First-principles data

Cu₃Au₈Al₂ in C2/m | DFT (r2SCAN) | Fermi-level DOS including spin-orbit effects: 0.34 per eV per atom
Y₅AuZn₄ in P4/mmm | DFT (r2SCAN) | Fermi-level DOS including spin-orbit effects: 0.82 per eV per atom
Ti2Sn in I4/mmm | DFT (r2SCAN) | Fermi-level DOS including spin-orbit effects: 0.73 per eV per atom
Ba₄Pt₃Ga in Pmm2 | DFT (r2SCAN) | Fermi-level DOS including spin-orbit effects: 0.54 per eV per atom